{"compound": "2H-molybdenum diselenide", "system": "point defect Mg_Mo", "method": "DD-RSH-CAM", "d_min(Mg–Se), q = 0 [Å]": 2.60, "Mg displacement from the ideal lattice site, charge state 0 [Å]": 0.02, "d_min(Mg–Se), q = -1 [Å]": 2.60, "Mg displacement from the ideal lattice site, charge state -1 [Å]": 0.03, "d_min(Mg–Se), q = -2 [Å]": 2.60, "Mg displacement from the ideal lattice site, charge state -2 [Å]": 0.05}
{"compound": "monoclinic arsenic triselenide", "system": "point defect Mgᵢ", "method": "HSE", "d_min(Mg–Se), q = +2 [Å]": 2.66, "d_min(Mg–Se), q = 0 [Å]": 2.54}